| Formula | Space group | Case | Method | Remark | Result |
|---|---|---|---|---|---|
| monoclinic hafnium oxide | P2$_1$/c | Te$_\text{O}$, 4-coordinate O site, mean O–Hf bond length 2.20 Å, spin-only moments 1 μB (charge +5) and 0 μB (charge +4), charge +5 in a higher-lying local minimum | DFT (r2SCAN) | it has rearranged away from the named sites; one charge is never the lowest (negative U); an unsure charge correction; such values missed their lab check | full width at half maximum of the emission band at 0 K for electron capture at charge +5 0.49 eV |
| 4H-silicon carbide | - | Ni$_\text{i}$, total magnetic moment 2 μB for q = +2 and 1 μB for q = +1, metastable configuration at q = +1 | HISS | such values missed their lab check | full width at half maximum of the emission band at 0 K for electron capture at charge +2 0.35 eV |
| diamond cubic silicon | Fd$\bar{3}$m | Al$_\text{Si}$–Au$_\text{Si}$, total spin moment of 1 μB in the -1 charge state and 0 μB in the -2 charge state | DFT (r2SCAN) | one charge would lose its carrier to a band; such values missed their lab check | emission FWHM at 0 K for hole capture in charge state -2 0.05 eV |
| alpha-quartz silica | - | Pt$_\text{Si}$, total spin moment of 2 μB in the 0 charge state and 1 μB in the -1 charge state | DD-r²SCAN | such values missed their lab check | full width at half maximum of the emission band at 0 K for electron capture at charge 0 0.56 eV; emission FWHM at 0 K for hole capture in charge state -1 0.56 eV |
| β-Si3N4 | P63/m | Sb on N's site, on the N site with 3 Si neighbours at a mean 1.74 Å, net spin 1 μB at charge +1 and 0 μB at charge 0 | hybrid DFT (HSE06) | it has rearranged away from the named sites; one charge is never the lowest (negative U); such values missed their lab check | full width at half maximum of the emission band at 0 K for electron capture at charge +1 0.57 eV |
| sapphire (alumina) | - | Fe$_\text{Al}$, total spin moment of 5 μB in the 0 charge state and 4 μB in the -1 charge state | DD-r²SCAN | such values missed their lab check | full width at half maximum of the emission band at 0 K for electron capture at charge 0 0.75 eV; emission FWHM at 0 K for hole capture in charge state -1 0.75 eV |
| alpha-GaN | - | technetium replacing gallium, net magnetization 2 μB (q = +2), 1 μB (q = +1) | DD-r²SCAN | such values missed their lab check | full width at half maximum of the emission band at 0 K for electron capture at charge +2 0.40 eV; emission FWHM at 0 K for hole capture in charge state +1 0.40 eV |
| InGaZnO4 | P2/m | Pt on Ga's site, with its cations ordered, net spin 0 μB at charge +1 and 1 μB at charge 0 | DD-r²SCAN | a lower electronic state was found; such values missed their lab check | full width at half maximum of the emission band at 0 K for electron capture at charge +1 0.56 eV |